First-principles data

crystal  space group  system  theory  remark  ionization energy [eV]  lab value
Hf2ZrS4Se2  C2, No. 5  ultrathin sheet, 1 layer  rVV10  -  6.22  -
Na2ThAg2Se4(001)  C2/m, No. 12  20.8 Å film  HSE  -  4.44  -
rutile tin dioxide(101)  -  10.7 Å film  r²SCAN+SOC  -  7.47  SnO2 (P42/mnm): ionisation energy = 8.6 eV
Ga3BN3P(11-20)  P3m1, No. 156  6.4 Å film  WC  -  5.18  -
Pt2S3Se  P2/m  sheet, 1 layer  r²SCAN+D3(BJ)  -  6.37  -
InBiS2(010)  P2_1/m, No. 11  11.1 Å film  SG4  -  4.99  -
In3Al2NP4(010)  Cm, No. 8  5.9 Å film  r²SCAN+rVV10  -  5.56  -
MgCd3SSe3(010)  Cm, No. 8  6.4 Å film  HSEsol  -  6.52  -
ZrSe2I2  C2/m  sheet, 4 layers  DFT-LDA  -  5.86  -
MgBeSn2As4  I-4  (100) surface, 8.7 Å film  GGA-PBEsol  -  4.52  -
GaTe  R-3m  sheet, 3 layers  r²SCAN+D3(BJ)  -  4.87  GaTe (C2/m): ionisation energy = 4.95 eV
Ga5P3Sb2(010)  Imm2, No. 44  10.1 Å film  HSE  -  5.05  -
Rb2MnHgCl6(100)  Fm-3m, No. 225  10.8 Å film  r²SCAN  not the ground state  5.73  -
Hf3Ti2S5Se5  Cm, No. 8  ultrathin sheet, 1 layer  rVV10  -  5.69  -
α-PbO2  Pbcn  (010) surface, 8.9 Å film  GGA-PBEsol  -  7.33  -
perovskite bismuth indate(100)  Pna2_1, No. 33  6.0 Å film  HSE  -  6.83  -
TiSn4Se10  -  ultrathin sheet  DFT-LDA  -  5.87  -
CdSbO2F  P2_1/m, No. 11  ultrathin sheet, 2 layers  HSE06+D3  -  6.81  -
In4AlP3Sb2(100)  I-4m2, No. 119  8.6 Å film  HSE  -  5.08  -
InGa3P2As2(010)  Cm, No. 8  8.0 Å film  HSE06@PBE  -  5.52  -
Mo2STe3  -  ultrathin sheet  r²SCAN+D3(BJ)-ATM  doubtful  5.39  -
SnGeSSe3  Cm, No. 8  ultrathin sheet, 2 layers  rVV10  doubtful  5.83  -
Co2Ge3O8(100)  C2/m, No. 12  14.3 Å film  r²SCAN  -  4.83  -
HgPb2Br4(001)  C2/m, No. 12  21.7 Å film  r²SCAN  -  6.72  -